Within r2SCAN + T-matrix and Boltzmann transport, Na on C's site in 4H-SiC in P63mc (4H polytype, hexagonal (h) C site, charge +3, Na relaxed off the site, like an interstitial beside a vacancy, no free-carrier scattering, 1e20 defects/cm³, averaged over directions) (remark: this method missed its lab check on dopants that give free carriers) is found to have a LTC at room temperature with the defect modelled solely by its mass difference ΔM of 397 W/(m K).
Within HSE06 (partly with r2SCAN force constants) + T-matrix and Boltzmann transport, antimony at the aluminum position (Sb_Al) in wurtzite AlN in P63mc (defects of charge -2, no scattering by free electrons or holes, mean over crystal directions) (remark: the same calculation in r2SCAN missed its lab check on dopants that give free carriers; the defect's scattering is probably a little low; from a small supercell, whose images affect the defect strongly) is found to have a lattice heat conductivity for 1 × 10¹⁷ defects per cubic centimetre at room temperature of 337 W/(m K), a κ_lat(300 K) at a defect concentration of 1×10¹⁸ cm⁻³ of 312 W/(m K), a lattice heat conductivity for 1 × 10¹⁹ defects per cubic centimeter at room temperature of 214 W/(m K) and a kph (300 K, defect conc. 1e20 cm⁻³) of 80.8 W/(m K).
Within PBEsol (partly with r2SCAN force constants) + T-matrix and Boltzmann transport, arsenic at the indium position (As_In) in rhombohedral ZnInGaO4 in R3m (ordered supercell, charge state 0, 1E+20 defects/cc, isotropic average) (remark: the same calculation in r2SCAN missed its lab check; the real, disordered material conducts heat much less well) is found to have a phonon thermal conductivity at room temperature with mean free paths limited to 20 nm by boundary scattering of 4.79 W/(m K), a phonon thermal conductivity at room temperature with mean free paths limited to 100 nm by boundary scattering of 7.99 W/(m K) and a phonon thermal conductivity at room temperature with mean free paths limited to 1000 nm by boundary scattering of 13.2 W/(m K).
Within HSE06 (partly with r2SCAN force constants) + T-matrix and Boltzmann transport, interstitial F in C in Fd-3m (neutral, 1 unpaired electron) (remark: the same calculation in r2SCAN missed its lab check; leaves out scattering by the defect's spin or reorientation; from a small supercell, whose images affect the defect strongly; rough, as an atom is too loosely held to be harmonic) is found to have a lattice heat conductivity for 1 × 10¹⁷ defects per cubic centimetre at room temperature of 2600 W/(m K), a κ_lat(300 K) at a defect concentration of 1×10¹⁸ cm⁻³ of 2470 W/(m K), a lattice heat conductivity for 1 × 10¹⁹ defects per cubic centimeter at room temperature of 1970 W/(m K), a kph (300 K, defect conc. 1e20 cm⁻³) of 900 W/(m K) and a κL at room temperature with 1 × 10²¹ defects/cm³ of 222 W/(m K).
Within PBEsol (partly with r2SCAN force constants) + T-matrix and Boltzmann transport, Zr on Ga's site in alpha-Ga2O3 in R-3c (charge +1, no free-carrier scattering, 1e20 defects/cm³) (remark: the same calculation in r2SCAN missed its lab check on dopants that give free carriers; the defect's scattering is probably a little low) is found to have a lattice thermal conductivity perpendicular to the c axis at room temperature of 14.0 W/(m K) and a c-axis lattice thermal conductivity κL at room temperature of 14.2 W/(m K).
Within r2SCAN + T-matrix and Boltzmann transport, germanium at the phosphorus position (Ge_P) in zinc-blende AlP in F-43m (charge state -1, free-carrier scattering neglected) (remark: this method missed its lab check on dopants that give free carriers; the defect's scattering is probably a little low) is found to have a lattice heat conductivity for 1 × 10¹⁷ defects per cubic centimetre at room temperature of 106 W/(m K), a κ_lat(300 K) at a defect concentration of 1×10¹⁸ cm⁻³ of 104 W/(m K), a lattice heat conductivity for 1 × 10¹⁹ defects per cubic centimeter at room temperature of 93.6 W/(m K), a kph (300 K, defect conc. 1e20 cm⁻³) of 57.9 W/(m K) and a κL at room temperature with 1 × 10²¹ defects/cm³ of 23.3 W/(m K).
Hydrogen at the phosphorus position (H_P) in zinc-blende InP in F-43m (neutral charge state, relaxed off-site H, interstitial-vacancy-like configuration) was studied in HSE06 (partly with r2SCAN force constants) + T-matrix and Boltzmann transport (remark: the same calculation in r2SCAN missed its lab check), where its lattice heat conductivity for 1 × 10¹⁷ defects per cubic centimetre at room temperature equals 70.7 W/(m K), its κ_lat(300 K) at a defect concentration of 1×10¹⁸ cm⁻³ equals 63.6 W/(m K), its lattice heat conductivity for 1 × 10¹⁹ defects per cubic centimeter at room temperature equals 41.0 W/(m K), its kph (300 K, defect conc. 1e20 cm⁻³) equals 18.6 W/(m K) and its κL at room temperature with 1 × 10²¹ defects/cm³ equals 7.68 W/(m K).